LAK on r²SCAN geometries gives an O atom (bonded to 3 In; 3.86 Å from the defect) at an O vacancy (charge 0; the missing O was bonded to 3 In; nearest metals In at 1.9 Å, In at 2.4 Å, In at 3.1 Å, In at 3.7 Å and In at 3.8 Å) in amorphous In2O3 (remark: such values missed their lab check; a learned potential made the glass; the structure isn't a minimum in HSE06; it may ionize in a larger cell; includes a lasting rearrangement of the glass) a quadrupole coupling C_Q of ¹⁷O of 3.58 MHz.
r²SCAN+rVV10 predicts that the reaction SiCl2(g) → SiCl2* (addition to dangling bonds; the Si atom bridges the two sites) at neighbouring atoms of two dimers in one row (bare Ge and bare Ge) on clean Si(001)-2×1 (2.36 nm² cell) (remark: a state with two lone dangling bonds may have a lower, spin-polarized form) has a length of the new Si-Ge bond in the product (shorter of two) of 2.44 Å and a length of the new Si-Ge bond in the product (longer of two) of 2.46 Å.
PBE0-D3(BJ) predicts that the gas-phase reaction SbCl3(PH3) → SbCl3 + PH3 (remark: not checked against measurements; a ligand is only loosely held) has a bond dissociation enthalpy at 298 K of 19.3 kJ/mol and a reaction entropy at 298 K and 1 bar of 114 J/(mol K).
rev-vdW-DF2 predicts that the reaction CH3OH* → CH3O* + H* on Ru(0001) precovered with 1.3 (EtCp) per nm² (1.59 nm² cell) (remark: this method missed its lab check on clean surfaces' barriers; the clean surface's cell may differ in width) has an energy of the transition state less that on the clean surface, both relative to the gas of -0.09 eV.
r²SCAN+rVV10//rev-vdW-DF2 predicts that an atom of iodine bound to the aluminum-terminated (100) face of RuAl already covered with 20.5 oxygen atoms per square nanometer (slab area 1.07 × 10⁻¹⁴ cm² per cell) (remark: the same calculation in rev-vdW-DF2 missed its lab check on clean surfaces; the surface itself rearranges; the layer rearranges into a lower form than its reference; may include a further rebuilding of the surface) has an adsorption energy (negative if bound) of -2.35 eV and a change in adsorption energy from the clean surface (positive if weaker) of 0.75 eV.
rev-vdW-DF2 gives an ordered monolayer of the phosphonic acid C11H25O4P (R-PO(OH)2 → RPO3H* + ½ H2, R = 11-hydroxyundecyl) on bare W(110) (4.72 molecules per nm², 1 per cell) a number of gauche bonds in the tails of 0 per cell, a mean number of bonds to the surface of 3 per molecule and a mean bond length from the molecule's O to the surface's W of 2.27 Å.
TASK on r²SCAN geometries gives F-43m 3C-SiC with In impurities filling 3.7% of the C sites (N_In = 1.8×10²¹ cm⁻³) (periodic neutral impurities, r2SCAN lattice of the undoped host, spin-orbit coupling neglected) (remark: not checked against measurements) a calculated mean energy of the minority-spin In p level in the gap (above the valence band edge) of 1.94 eV, a calculated bottom of the minority-spin In p level in the gap (above the valence band edge) of 1.06 eV, a calculated top of the minority-spin In p level in the gap (above the valence band edge) of 2.59 eV, a filling of the minority-spin In p level in the gap of 74 % and a share on In of the minority-spin In p level in the gap of 32 %.
a mean-field microkinetic model on rev-vdW-DF2 (worse than guessing on published processes) gives thermal ALD of Al3Sc on Al/Sc-terminated Al3Sc(111) from ScCp2Cl, then Al(C2H5)3 (doses: 10 Pa for 2 s then 100 Pa for 10 s, with 5 s purges) (remark: this model missed its lab check; the model has no sink for the precursor's carbon, so any that stays limits growth; no growth of Al3Sc, with solid C favoured; that may be false, as this functional puts deposition too far uphill) a net Al growth per cycle (100 °C) of 0.00 atoms/nm², a net Sc growth per cycle (100 °C) of 0.00 atoms/nm², a net Al growth per cycle (200 °C) of 0.00 atoms/nm², a net Sc growth per cycle (200 °C) of 0.00 atoms/nm², a net Al growth per cycle (300 °C) of 0.00 atoms/nm² and a net Sc growth per cycle (300 °C) of 0.00 atoms/nm².
r²SCAN+rVV10 gives the etch step (*Si)3SiF + CF3(g) → (*Si)2SiF(CF3) + *Si• (CF3• breaking the Si-Si back bond) on Si(111) terminated with one F per outermost Si atom (periodic surface cell, 1.15 nm² in area) (remark: this method missed its lab check on barriers; its electronic state is in doubt; semilocal DFT tends to lower or remove radicals' barriers) a reverse barrier (from an intermediate) of 0.83 eV.
B2GP-PLYP-D3(BJ)//ωB97X-D3(BJ) gives the gas-phase dissociative ionization e⁻ + TaCl(OH) → TaCl + OH⁺ + 2 e⁻ (remark: not checked against measurements; includes a large, rough spin-orbit shift; a ground state's spin is unsure; spin-contaminated) a thermochemical threshold energy at 0 K of 18.61 eV.
ωB97X-D3(BJ) gives gaseous MoO2EtCl⁻ (doublet, anion of: chloro(ethyl)dioxomolybdenum) a Hirshfeld spin population on the ethyl ligand of 0.05 and a Hirshfeld spin population on the Cl atom of 0.08.
r²SCAN ΔSCF on r²SCAN+rVV10 geometries predicts that a C atom (bonded to 3 H and N; one of 8 alike) of intact adsorbed Ti(NMe2)4 on clean Si-Co-Si trilayer-terminated CoSi2(111) (coverage = 0.91/nm2) (remark: its lab check passed, but had no case like this) has a core-level C 1s binding energy (from the Fermi level, calibrated to one measured line) of 285.38 eV.
HSE06 on r²SCAN geometries gives an O atom (bonded to 1 In and 3 Zn; 3.89 Å from the defect) at an O vacancy holding one H (charge +1; as H on metal; the missing O was bonded to 2 In and 1 Ga; nearest metals Ga at 1.8 Å, In at 2.2 Å, In at 2.4 Å, Ga at 3.4 Å and Zn at 3.5 Å) in non-crystalline In–Ga–Zn oxide with [In]:[Ga]:[Zn] = 3:1:2 (remark: such values missed their lab check; a learned potential made the glass; the sign means little, as η is near 1) a quadrupole coupling C_Q of ¹⁷O of 2.90 MHz.
DD-RSH-CAM predicts that interstitial Na in ScAl7N8 (Cm) (an ordered alloy) has a distance from the Na atom to its nearest neighbour, N (charge +1) of 2.12 Å and a distance from the Na atom to its nearest neighbour, N (charge 0) of 2.14 Å.
r2SCAN predicts that H on O's site in a stack of amorphous Al2O3 between Mo(110) electrodes with 6.2 more O per nm² (1.0 Å from the electrode's outer plane at interface 1, at a site bonded to 1 Al + 3 Mo, 8.9×10¹³ per cm²) (remark: one site in one model; only its sign was checked against measurements) has a shift of the electron barrier (positive if the effective work function rises) of -0.03 eV.
collision theory for hard spheres 5 Å across predicts that the gas-phase reaction between InCl3 and SiF2 yielding the insertion product In(SiClF2)Cl2 (remark: not checked against measurements; no saddle was found, and the real rate may be far lower; may be far slower at low pressure) has a log10 of an upper bound on the rate constant in cm³ molecule⁻¹ s⁻¹ (100 °C, high-pressure limit) of -9.5, a log10 of an upper bound on the rate constant in cm³ molecule⁻¹ s⁻¹ (200 °C, high-pressure limit) of -9.5, a log10 of an upper bound on the rate constant in cm³ molecule⁻¹ s⁻¹ (300 °C, high-pressure limit) of -9.4 and a log10 of an upper bound on the rate constant in cm³ molecule⁻¹ s⁻¹ (400 °C, high-pressure limit) of -9.4.
r²SCAN+rVV10 gives the etch step (*N)2(*NH)Si(OCH3) + H2O(g) → (*N)2Si(OCH3)(OH)···*NH2 (H2O adding across the Si-N back bond (to *NH)) on β-Si3N4(0001) with a mixed termination of 6.0 NH2 nm⁻² and 6.0 NH nm⁻² (simulation box with 1.50 nm² in-plane area) (remark: not checked against measurements) an adsorption energy before reaction (negative if bound) of -0.53 eV and a reaction energy (from the separated reactants to the product) of 0.82 eV.
DD-PBE0 on r²SCAN+rVV10 geometries predicts that rock-salt MgO with 4 Ba for Mg in 16 formula units (one quasi-random cell, stress-free, space group P1) (remark: not checked against measurements; the rock-salt cell is probably only metastable; the rock-salt cell is partly reconstructed) has a calculated band gap of 5.41 eV.
LDA on r²SCAN geometries predicts that slip by [100] on (010) in Cu3Ge (Pmmn) (between atomic planes 2.08 Å apart, axes b < c < a) (remark: not checked against measurements) has a unstable stacking fault energy (also relaxed sideways) of 439 mJ/m².
PBEsol ΔSCF on HSE06 geometries gives a Si atom (bonded to 3 O at 1.61 to 1.67 Å and 1 Si at 2.31 Å; 1.3 Å from the defect's centre; 1.4 Å into the amorphous SiO2 from the SiO2/HfO2 interface nearest the channel's upper face) at an O vacancy (charge 0; 2.5 Å into the amorphous SiO2 from the Si/SiO2 interface at the channel's upper face) in a stack of (110) silicon with HfO2 over an interlayer of SiO2 (remark: atoms' shifts narrowly missed their lab check; one small model of the interface; the frozen core made Si's shifts 12% too large in test molecules; includes this model's interface dipole) a core-level Si 2p binding-energy shift (relative to the mean line inside the Si without the defect) of 2.59 eV, an initial-state part of the Si 2p shift (relative to the mean line inside the Si without the defect) of 1.03 eV and a final-state (screening) part of the Si 2p shift (relative to the mean line inside the Si without the defect) of 1.56 eV.
LAK + Boltzmann transport with a constant relaxation time predicts that Pt3Tl2 intermetallic (P63/mmc) (structure optimized with r2SCAN) (remark: the same calculation in r2SCAN missed its lab check on Hall coefficients for a constant mean free path; the mean Hall coefficient's sign depends on the scattering that is assumed) has an ordinary weak-field Hall coefficient at 295 K (negative if electron-like) (field along a) of -3.84 ×10⁻¹⁰ m³/C, an ordinary weak-field Hall coefficient at 295 K (negative if electron-like) (field along c) of 58.4 ×10⁻¹⁰ m³/C and an ordinary weak-field Hall coefficient at 295 K (negative if electron-like) (averaged over directions) of 16.9 ×10⁻¹⁰ m³/C.
B2GP-PLYP-D3(BJ)//ωB97X-D3(BJ) predicts that Br⁺ fragment ion production via e⁻ + BiBr2 → BiBr + Br⁺ + 2e⁻ in the gas phase (remark: not checked against measurements) has a thermochemical threshold energy at 0 K of 13.94 eV.
r2SCAN predicts that wurtzite GaN with Lu on 8.33% of the cation sites ((0001) film at -2% biaxial strain, one quasi-random Ga44Lu4N48 cell, single domain) (remark: not checked against measurements) has an elastic constant C11 of 356 GPa, an elastic constant C12 of 158 GPa, an elastic constant C13 of 115 GPa, an elastic constant C33 of 381 GPa and an elastic constant C44 of 83 GPa.
scalar-relativistic ωB97M-V gives an isolated neutral S–Pt atom pair (lowest state found, head-on (180° c.m. scattering), c.m. energies) (remark: not checked against measurements; lacks spin-orbit coupling, which matters here) a distance of closest approach (at 1 eV) of 1.627 Å, a distance of closest approach (at 3 eV) of 1.574 Å, a distance of closest approach (at 10 eV) of 1.455 Å, a distance of closest approach (at 30 eV) of 1.282 Å and a distance of closest approach (at 100 eV) of 1.049 Å.
B2GP-PLYP-D3(BJ)//ωB97X-D3(BJ) gives the gas-phase dissociative electron attachment e⁻ + HfF4(PMe3) → HfF4⁻ + PMe3 (remark: not checked against measurements) a thermochemical threshold energy at 0 K of 0.62 eV.
ωB97M-V//ωB97X-D3(BJ) predicts that gaseous ReI5 (name: rhenium pentaiodide) (remark: not checked against measurements; a ground state's spin is unsure) has an adiabatic ionization energy (the cation is rearranged) of 8.31 eV.
transition-state theory on ωB97M-V//r²SCAN+rVV10 gives the reaction O-H* + SiCl4 → O-SiCl3* + HCl on amorphous Si2N2O with 1.7 NH2, 3.4 OH and 3.4 NH per nm² (1.18 nm² cell, gas at 10 Pa) (remark: r2SCAN+rVV10 missed its lab check on sticking probabilities; its edge-sharing tetrahedra may be unusually reactive; one patch of a glass that a learned potential made; the slab has a lower form; with estimated vibrations) a log10 of the net rate per site in s⁻¹, ignoring competing reactions (150 °C) of -1.4, a log10 of the net rate per site in s⁻¹, ignoring competing reactions (250 °C) of -1.2, a log10 of the net rate per site in s⁻¹, ignoring competing reactions (350 °C) of -1.1 and a log10 of the net rate per site in s⁻¹, ignoring competing reactions (450 °C) of -1.0.
r2SCAN gives an O atom (bonded to 4 Zn; 2.66 Å from the defect) at an O vacancy holding two H (charge 0; as two H on metals; the missing O was bonded to 2 Ga and 1 Zn; nearest metals Zn at 1.9 Å, Ga at 1.9 Å, Ga at 2.1 Å, Ga at 3.0 Å and Ga at 3.1 Å) in non-crystalline In–Ga–Zn oxide with [In]:[Ga]:[Zn] = 1:1:4 (remark: not checked against measurements; a learned potential made the glass; includes a lasting rearrangement of the glass; with the core hole its sign may differ) an initial-state O 1s binding-energy shift (relative to its element's mean in the defect-free film) of -0.07 eV and an initial-state O 1s binding-energy shift (relative to the same atom without the defect) of -0.20 eV.
r²SCAN ΔSCF on r²SCAN+rVV10 geometries predicts that an N atom (bonded to 2 H and C, and to Ir of the surface) of intact adsorbed aniline on (2×2)-O_fcc/Ir(111) at θ_O = 0.25 (coverage = 0.98/nm2) (remark: not checked against measurements; a bond of the surface opens) has a core-level N 1s binding-energy shift (relative to N bonded to 2 H and C in gaseous aniline, after adding the adsorbate-free surface's work function) of 0.74 eV, an initial-state part of the N 1s shift (relative to N bonded to 2 H and C in gaseous aniline, after adding the adsorbate-free surface's work function) of 3.73 eV and a final-state (screening) part of the N 1s shift (relative to N bonded to 2 H and C in gaseous aniline, after adding the adsorbate-free surface's work function) of -2.99 eV.
r²SCAN-D4/SMD//B3LYP-D4 predicts that the transformation of SiHF(SiH3)2 plus H2O into HF plus SiH(OH)(SiH3)2 under aqueous conditions (1 M undissociated species in pure water, implicit solvent only) (remark: checked against only a few measurements; the continuum hydrates HF too weakly) has a Gibbs energy of reaction at 25 °C of 32.1 kJ/mol.
r²SCAN+rVV10 predicts that the 180-degree domain wall lying in (100) in ferroelectric Pca21 HfO2 (with the tetragonal pattern reversed and the polar layers in register, at -1% biaxial strain across the polar axis) has a mean bond length of Hf (inside a domain) of 2.134 Å, a mean bond length of Hf (at the wall) of 2.144 Å and a mean bond length of Hf (at the moving wall's transition state) of 2.135 Å.
r2SCAN predicts that an O atom (bonded to 2 Ga and 1 Zn; 3.56 Å from the defect) at interstitial H (charge -1; as H on metal; nearest metals Ga at 1.6 Å, Zn at 1.9 Å, Zn at 2.6 Å, Ga at 2.7 Å and Ga at 3.1 Å) in non-crystalline In–Ga–Zn oxide with [In]:[Ga]:[Zn] = 1:3:6 (remark: not checked against measurements; a learned potential made the glass; usually not the lowest form at this charge; without the cell's charged background, about 0.2 eV higher per unit of positive charge; with the core hole its sign may differ) has an initial-state O 1s binding-energy shift (relative to its element's mean in the defect-free film) of -0.16 eV and an initial-state O 1s binding-energy shift (relative to the same atom without the defect) of -0.15 eV.